Calculated properties

Formula	System	Method	Remark	Result
α-cristobalite SiO2(101) with a surface NH2 density of 4.9 nm⁻²	reaction N-H* + SiH3(NiPr2) → N-SiH3* + HNiPr2 (first ligand exchange), 1.63 nm² supercell	r²SCAN+rVV10	this method missed its lab check on barriers; the surface is metastable, as it has a lower form	activation barrier (from the adsorbed state) 1.29 eV; transition-state energy (relative to the separated reactants) 0.63 eV; reverse barrier (from the adsorbed products) 1.21 eV; overall barrier (largest rise from any state to a later one, desorption included) 1.29 eV
otherwise H-covered Si(001)-2×1, strained by +3.0% in its plane	reaction Cl* + H* → HCl(g) (recombinative desorption) at the two atoms of one dimer (Si-Cl and Si-H), 2.51 nm² cell	RPBE//r²SCAN+rVV10	r2SCAN+rVV10 missed its lab check on barriers; no saddle was found	activation barrier 2.51 eV
adsorbate-free Si-terminated Ge(001) surface with 2×1 periodicity	reaction GeH4(g) → GeH3* + H* (dissociative adsorption) at the two atoms of one dimer (bare Si and bare Si), 2.56 nm² surface cell	rev-vdW-DF2//r²SCAN+rVV10	r2SCAN+rVV10 missed its lab check on barriers	activation barrier (from the adsorbed state) 0.34 eV; transition-state energy (relative to the separated reactants) -0.04 eV; reverse barrier 2.06 eV; overall barrier (largest rise from any state to a later one) 0.34 eV
amorphous WO3 with an OH density of 4.1 nm⁻², as a model of native W oxide	reaction O-H* + MoCp2H2 → O-MoH2(C5H5)* + CpH (MoCp2H2 = bis(cyclopentadienyl)dihydridomolybdenum), 1.46 nm² supercell	HSE06-D3(BJ)//r²SCAN+rVV10	r2SCAN+rVV10 missed its lab check on barriers; one patch of a glass that a learned potential made	activation barrier (from the adsorbed state) 0.91 eV; transition-state energy (relative to the separated reactants) -0.45 eV